Simulation summary

We ran DFT (PBE) on hexagonal ordered Si0.5Sn0.5 (P6_3mc, No. 186) (remark: doubtful: it includes the strain energy of another functional's geometry) and found that its relative energy E_rel (reference: P-3m1 structure) is -89.56 meV atom⁻¹.